[r2SCAN+rVV10 on rescaled PBEsol geometries] Cu (copper) (space group Fm-3m, no. 225), atomic B adsorbate on the (100)-oriented surface, (9 -1 1) vicinal without reconstruction, 11.4 Å wide terraces separated by steps running along [011], B–B spacing 7.6 Å parallel to the steps (remark: this method missed its lab check; the binding is too near zero to tell its sign): step-edge binding energy Eb (most favourable terrace site to most favourable step site, positive for attraction to the step) = 0.04 eV, change in step line energy upon B segregation from the terrace to the step edge = -5 meV/Å, dilute-limit Boltzmann estimate of log10(best step site occupancy/best terrace site occupancy) at 25 °C = 0.7, dilute-limit Boltzmann estimate of log10(best step site occupancy/best terrace site occupancy) at 200 °C = 0.4, dilute-limit Boltzmann estimate of log10(best step site occupancy/best terrace site occupancy) at 400 °C = 0.3
[RPBE on rescaled PBEsol geometries] Co (cobalt metal) (space group Fm-3m, no. 225), atomic C adsorbate on the (111)-oriented surface, (332) vicinal, no reconstruction, step B (close-packed, triangular microfacet), 11.3 Å terraces, 1 C/7.3 Å of step (remark: the same calculation in r2SCAN+rVV10 missed its lab check; a single point with large forces left, so relaxing it would change the energy): step-edge binding energy Eb (most favourable terrace site to most favourable step site, positive for attraction to the step) = 0.38 eV, change in step line energy upon C segregation from the terrace to the step edge = -50 meV/Å, dilute-limit Boltzmann estimate of log10(best step site occupancy/best terrace site occupancy) at 25 °C = 6.3, dilute-limit Boltzmann estimate of log10(best step site occupancy/best terrace site occupancy) at 200 °C = 4.0, dilute-limit Boltzmann estimate of log10(best step site occupancy/best terrace site occupancy) at 400 °C = 2.8